| formula | space group | method | result |
|---|---|---|---|
| ThZn3Ga | I4mm | r²SCAN | quadrupole coupling size (Ga) 9.14 MHz; highest NQR line (Ga) 4.57 MHz |
| Co(OH)2 | C2/m | r2SCAN+U+rVV10 | electron mass within layers 0.64 m_e; electron density of states mass 0.57 m_e; effective density of conduction states at 300 K 1.1e+19 per cm³; distance to the next conduction band of its spin 0.12 eV; hole mass 2.0 m_e; hole mass within layers 1.3 m_e |
| Sr3LaAu4 | Im-3m | r²SCAN | states at the Fermi level per eV per atom of its element (Sr 4d) 0.69; states at the Fermi level per eV per atom of its element (La 5d) 1.39; states at the Fermi level per eV per atom of its element (La 4f) 0.16; states at the Fermi level per eV per atom of its element (Au 5d) 0.069 |
| Ti2VO2(PO4)2 | P21/c | r2SCAN+U | quadrupole coupling size (V) 2.00 MHz; highest NQR line (V) 0.419 MHz; field gradient Vzz (P) 0.85 ×10²¹ V/m²; field gradient's asymmetry (P) 0.32 |
| Nb2NiTe2Se4 | C2/m | r2SCAN+rVV10 | permittivity at 633 nm (ε1) 9.2; permittivity at 633 nm (ε2) 11 |
| Sc3Au2In2 | Cmmm | r²SCAN | states at the Fermi level per eV per atom of its element (Sc 3d) 0.78; states at the Fermi level per eV per atom of its element (Au 5d) 0.057; states at the Fermi level per eV per atom of its element (In 5s) 0.023; states at the Fermi level per eV per atom of its element (In 5p) 0.29 |
| Ca2MnWO6 | P21/c | HSE06 | calculated least direct gap 3.07 eV; calculated band gap with spin-orbit coupling 2.98 eV |
| Fe4Ni5Pt2 | C2/m | r²SCAN | magnetisation 1.42 T; spin polarisation at Fermi level -61 % |
| La2Ni2Cu3 | C2/m | r²SCAN | electrons per atom (filled shells, La 5d) 2.5; band centre from the Fermi level (filled shells, La 5d) -2.41 eV; electrons per atom (filled shells, La 4f) 0.2; band centre from the Fermi level (filled shells, La 4f) -1.94 eV; electrons per atom (filled shells, Ni 3d) 8.9; band centre from the Fermi level (filled shells, Ni 3d) -1.83 eV |
| NbNi6Al | P-6m2 | r²SCAN | permittivity at 633 nm (ε1) -0.60; permittivity at 633 nm (ε2) 39 |
| K3HgI3 | R-3 | r2SCAN+rVV10 | calculated least direct gap 3.87 eV; calculated band gap with spin-orbit coupling 3.55 eV |
| ZnTa4S8 | F-43m | r²SCAN | nearest neighbours (Zn–S) 2.33 Å; nearest neighbours (Ta–S) 2.41 Å |
| CuFeI2Cl2 | P1 | r2SCAN+U+rVV10 | distance to the next valence band of its spin 0.03 eV |
| Co2NiAl9 | Immm | r²SCAN | plasma frequency 2.83 eV; rms Fermi velocity 3.95 ×10⁵ m/s; resistivity times mean free path 26.1 ×10⁻¹⁶ Ω m²; lowest plasma frequency 2.64 eV; highest plasma frequency 3.04 eV; resistivity times mean free path along best axis 22.0 ×10⁻¹⁶ Ω m² |
| Ni4PdPt5 | Pmmm | r²SCAN | states at Fermi level with spin-orbit coupling 0.94 per eV per atom |
| C17H11NO | P-1 | r2SCAN+rVV10 | nearest neighbours (C–H) 1.08 Å; nearest neighbours (C–N) 1.16 Å; nearest neighbours (C–O) 1.35 Å; nearest neighbours (C–C) 1.36 Å |
| Ti3CTe | Cmcm | r²SCAN | mean Bader basin volume (Ti) 11.3 Å³; mean Bader basin volume (C) 14.3 Å³; mean Bader basin volume (Te) 28.7 Å³ |
| Cr4TiTe8 | P-3m1 | r2SCAN+rVV10 | sizes of spin moments (with spin-orbit coupling, Ti) 0.18 μB; net spin moment (with spin-orbit coupling) 11.71 μB per formula unit |
| Na3La3PaS8 | R-3m | HSE06 | calculated band gap 1.68 eV |
| K3(S2O7)(HSO4) | P21/c | r²SCAN | electron mass (along b) 0.54 m_e; electron mass (at 2° from c) 0.65 m_e; electron mass (at 2° from the normal to the bc plane) 0.68 m_e |
| MgCoF4 | I41md | r2SCAN+U | bulk modulus 110 GPa |
| Ba2Cu2ZrS5 | C2/m | r²SCAN | gap slope with pressure -36.5 meV/GPa; calculated gap slope with log volume 2.18 eV; calculated least direct gap slope with log volume 1.70 eV; hydrostatic bulk modulus 59.6 GPa |
| NH4BAsO4F | Cc | r2SCAN+rVV10 | nearest neighbours (N–H) 1.02 Å; nearest neighbours (B–F) 1.40 Å; nearest neighbours (B–O) 1.46 Å; nearest neighbours (As–O) 1.65 Å |
| Sr6Ti3MoO14 | Pmm2 | r2SCAN+U | mean Bader charge (Sr) 1.61 e; mean Bader charge (Ti) 2.37 e; mean Bader charge (Mo) 2.32 e; mean Bader charge (O) -1.36 e |
| Sc5PdAg4 | P4/mmm | r²SCAN | bulk modulus 94 GPa |
| Cu2OF2 | Fddd | r2SCAN+U | volume 14.5 Å³/atom |
| TmCdInCl6 | P-31c | r2SCAN+rVV10 shifted to the HSE06 gap | refractive index at long wavelengths 1.85; electronic permittivity 3.40; refractive index at 589 nm 1.90; birefringence at long wavelengths 0.002; birefringence at 589 nm 0.000; Abbe number 23 |
| BaCu2Sb2 | P4/nmm | r²SCAN | field gradient Vzz (Ba) 2.72 ×10²¹ V/m²; field gradient's asymmetry (Ba) 0.00; quadrupole coupling size (Ba) 15.5 MHz; highest NQR line (Ba) 7.76 MHz |
| Y2MgZn7 | P-4m2 | r²SCAN | states at the Fermi level per eV per atom of its element (Y 4d) 1.35; states at the Fermi level per eV per atom of its element (Zn 3d) 0.011 |
| Ti3WIr2 | Cmmm | r²SCAN | unscreened plasma energy of free electrons 3.23 eV; least unscreened plasma energy over polarisations 2.96 eV; lowest plasmon 12.05 eV; sunlight absorbed by an opaque piece 39 %; daylight through a 10 nm film 11 %; width of hyperbolic range 0.00 eV |
| In4S3 | Pnnm | r2SCAN + spin-orbit coupling | valence spin splitting 0.00 meV; valence spin splitting coefficient α 0.00 eV Å; conduction spin splitting 0.00 meV; conduction spin splitting coefficient α 0.00 eV Å |
| LaMgZn2Si2 | P-3m1 | r²SCAN | wavelength (dip in reflectance) 520 nm; reflectance (dip in reflectance) 49 % |